With r2SCAN+rVV10, we obtain for the band of the Ta-O stretch of OH bonded to Hf and Ta (one mode per cell) at the reacting site after the step Ta-O-H* + HfCl4 → Ta-O-HfCl3* + HCl (earlier: TaCl5 binds at O-H and loses Cl as HCl, then H2O replaces the grafted group's Cl with OH, releasing HCl (four times)) on hydroxylated (101) face of α-cristobalite SiO2 with 4.9 OH nm⁻² present as single silanols (1.6 nm² cell) (remark: not checked against measurements; the product may have lower forms) a per-cell infrared absorption intensity for light polarized normal to the surface of 67 km/mol.